- Ru2GaP in P4/mmm, neutral Ru vacancy, 32-site supercell: HLE17 (remark: doubtful: the average over energy may be far from the value at the Fermi level itself, and can even change the other way) density of states within about 0.4 eV of the Fermi energy 0.350 states/eV per atom
- Y3Ga2SnGe in Cm: r2SCAN+D3(BJ) density of states within about 0.4 eV of the Fermi energy 0.524 states/eV per atom, energy relative to the composition-weighted average of Y3Ga2Ge2 and Y3Ga2Sn2 in their C2/m forms 6.140 meV/atom
- MoRh3Al2 in P4/mmm: MS0 density of states within about 0.4 eV of the Fermi energy 0.382 states/eV per atom
- Co6Ga4Sn3Ge in C2: PBEsol (remark: doubtful: it relaxed to a cell whose proportions differ from the given one's by over 8%) density of states within about 0.4 eV of the Fermi energy 0.600 states/eV per atom, spin polarisation in the vicinity of the Fermi level -3.30 %, largest on-site spin moment 0.419 Bohr magnetons, energy relative to the composition-weighted average of Co3Ga2Ge2 and Co3Ga2Sn2 in their Immm forms 10.53 meV/atom